DFT results

When Cd2 K3 O6 Pt1 (C2/m, No. 12) is calculated with DFT-r2SCAN, the Curie temperature is 134 K, the mean field temperature is 211 K, the Curie Weiss temperature is 211 K and the magnon bandwidth is 175 meV.
We ran DFT-r2SCAN on F6 Os1 Rb2 (P-3m1, No. 164) and found that its field gradient Vzz (Rb) is -1.12 ×10²¹ V/m², its field gradient's asymmetry (Rb) is 0.07, its quadrupole coupling size (Rb) is 3.60 MHz, its highest NQR line (Rb) is 1.80 MHz, its field gradient Vzz (F) is 13.9 ×10²¹ V/m² and its field gradient's asymmetry (F) is 0.38.
We ran DFT-r2SCAN on Cu6 Se8 Ti1 V1 (P-4m2, No. 115) and found that its electrons per atom (filled shells, Se 4p) is 4.6 and its band centre from the Fermi level (filled shells, Se 4p) is -3.04 eV.
We ran DFT-r2SCAN on Au4 Ba2 Ge3 In1 (P-4m2, No. 115) and found that its absorption of a small sphere in water (400 to 700 nm) is 21 μm²/μm³ and its absorption of a small sphere in water (700 to 1350 nm) is 6.6 μm²/μm³.
We ran DFT-r2SCAN on Co8 Hf3 Mg1 (P3m1, No. 156) and found that its sizes of spin moments (with spin-orbit coupling, Hf) is 0.31 μB and its net spin moment (with spin-orbit coupling) is 9.92 μB per formula unit.
When Ca3 Co4 P4 (I-43m, No. 217) is calculated with DFT-HSE06, the computed band gap is 0.0 eV.
When Bi2 Ni1 Sr1 (C2/m, No. 12) is calculated with r2SCAN+rVV10, the quadrupole coupling size (Ni) is 7.82 MHz and the highest NQR line (Ni) is 3.92 MHz.
We ran DFT-r2SCAN on Ba2 O6 Pu1 Ti1 (Fm-3m, No. 225) and found that its sizes of spin moments (with spin-orbit coupling, Pu) is 3.32 μB.
We ran DFT-r2SCAN on CaTaRu2 (P4/mmm) and found that its field gradient Vzz (Ca) is -1.57 ×10²¹ V/m², its field gradient's asymmetry (Ca) is 0.00, its quadrupole coupling size (Ca) is 1.55 MHz, its highest NQR line (Ca) is 0.332 MHz, its field gradient Vzz (Ta) is 5.66 ×10²¹ V/m² and its field gradient's asymmetry (Ta) is 0.00.
We ran DFT-r2SCAN on Sc3IrAl3Si2 (P-62m) and found that its states at the Fermi level is 0.28 per eV per atom.
When Ga8 Ir3 Tm3 (Immm, No. 71) is calculated with DFT-r2SCAN, the interband ε2 (3 eV) is 18 and the interband ε2 (5 eV) is 9.5.
When Nb2 Ni1 S2 Se4 (C2/m, No. 12) is calculated with r2SCAN+rVV10, the states at the Fermi level per eV per atom of its element (Ni 3d) is 0.19, the states at the Fermi level per eV per atom of its element (Nb 4d) is 0.44, the states at the Fermi level per eV per atom of its element (Se 4p) is 0.091 and the states at the Fermi level per eV per atom of its element (S 3p) is 0.079.
When Fe1 Ni1 O12 V4 (C2, No. 5) is calculated with r2SCAN+U, the other spins edge below the valence band top is 1.38 eV and the other spins edge above the conduction band bottom is 0.03 eV.
When In2 Mg1 Zr1 (I4/mmm, No. 139) is calculated with DFT-r2SCAN, the mean Bader basin volume (Mg) is 8.2 Å³, the mean Bader basin volume (Zr) is 20.4 Å³ and the mean Bader basin volume (In) is 29.7 Å³.
When As3 In1 Rh4 (Imm2, No. 44) is calculated with DFT-r2SCAN, the colour CIELAB (L*) is 77, the colour CIELAB (a*) is 0.00, the colour CIELAB (b*) is 7 and the colour CIELAB (C*) is 7.
We ran DFT-HSE06 on C14H12N2O4 (P-1, No. 2) and found that its computed band gap is 4.0 eV.
When Ni1 Rh2 S4 (Fd-3m, No. 227) is calculated with DFT-r2SCAN, the electrons per atom (filled shells, Ni 3d) is 8.7, the band centre from the Fermi level (filled shells, Ni 3d) is -2.02 eV, the electrons per atom (filled shells, Rh 4d) is 7.8, the band centre from the Fermi level (filled shells, Rh 4d) is -2.98 eV, the electrons per atom (filled shells, S 3p) is 4.4 and the band centre from the Fermi level (filled shells, S 3p) is -4.34 eV.
When K3 O9 Os2 Y1 (P-3m1, No. 164) is calculated with DFT-HSE06, the computed band gap is 0.0 eV.
When Ba2ThS6 (P42/nmc) is calculated with r2SCAN+rVV10, the bulk over shear modulus is 4.33, the longitudinal sound speed is 3.78 km/s, the transverse sound speed is 1.59 km/s, the mean sound speed is 1.80 km/s, the Debye temperature is 179 K and the minimum lattice thermal conductivity is 0.43 W/(m K).
When Ag2 Sb3 Se2 Te3 (I4/mmm, No. 139) is calculated with r2SCAN+rVV10, the mean Bader basin volume (Ag) is 21.2 Å³, the mean Bader basin volume (Sb) is 26.7 Å³, the mean Bader basin volume (Te) is 35.9 Å³ and the mean Bader basin volume (Se) is 28.9 Å³.
We ran DFT-r2SCAN on Cu1 Ta5 (C2/m, No. 12) and found that its elastic constant (C46) is -0.1 GPa.
When Al1 Ge3 La2 Ni4 (P-4m2, No. 115) is calculated with DFT-r2SCAN, the colour CIELAB (L*) is 74, the colour CIELAB (a*) is 0.00, the colour CIELAB (b*) is 6 and the colour CIELAB (C*) is 6.
We ran r2SCAN shifted to the HSE06 gap on Mn1 O8 Pd3 (R-3m, No. 166) and found that its refractive index at long wavelengths is 2.64, its electronic permittivity is 6.97, its refractive index at 589 nm is 2.85, its birefringence at long wavelengths is 0.056, its birefringence at 589 nm is 0.061 and its Abbe number is 9.4.
When Al3 B1 Mg1 O9 Si1 (Pnma, No. 62) is calculated with r2SCAN shifted to the HSE06 gap, the refractive index at long wavelengths is 1.58, the electronic permittivity is 2.48, the refractive index at 589 nm is 1.59, the birefringence at long wavelengths is 0.029, the birefringence at 589 nm is 0.030 and the Abbe number is 84. In the lab, it shows a size of the birefringence of 0.033 (grandidierite, at 589 nm).